Computed values

| formula | space group | functional | result |
|---|---|---|---|
| tetragonal PdCo2Ti | P4mm, #99 | EAM (force field) | lowest optical phonon at the zone centre (negative if imaginary) 126.6 cm⁻¹ |
| hexagonal MgHf | P-6m2, #187 | WC | density of states within about 0.2 eV of the Fermi level 0.660 states/eV per atom; mean Fermi velocity 3.719 10⁵ m/s |